Simulation summary

compound; space group; case; method; remark; result
rhombohedral LaAlO3; #167; Va_O-Va_Al, in its lowest form at each charge; HSE06 hybrid DFT; "rough, as the host's stress is far from linear; not checked against measurements"; "relaxation volume (charge -3, Fermi level at the valence band top) 7.1 Å³; relaxation volume (charge -3, Fermi level at the conduction band bottom) 11.5 Å³; slope of the formation energy with tensile biaxial strain in the (001) plane (charge -3, Fermi level at the valence band top) -112 meV/%; slope of the formation energy with tensile strain under uniaxial stress along [100] (charge -3, Fermi level at the valence band top, minimum over orientations) -95 meV/%; slope of the formation energy with tensile strain under uniaxial stress along [100] (charge -3, Fermi level at the valence band top, maximum over orientations) 12 meV/%"
TiO2:Al,H (rutile, 1 Al_Ti + 1 H_i in 8 f.u.); -; lowest arrangement found, stress-free, space group P1; DFT-LDA; not checked against measurements; calculated band gap 2.15 eV
bare Cu(111); -; ordered monolayer of the phosphonic acid C8H19O3P (R-PO(OH)2 → RPO3* + H2, R = octyl), 3.64 molecules per nm², 1 per cell; rev-vdW-DF2; "this kind of calculation missed its lab check; such changes were mostly too negative"; change in work function on coating -0.75 eV
gas-phase reaction TeH(SH) → TeH + SH; -; -; PBE0-D3(BJ); "not checked against measurements; spin-orbit coupling is treated only roughly"; "bond dissociation enthalpy at 298 K 216.2 kJ/mol; reaction entropy at 298 K and 1 bar 122 J/(mol K)"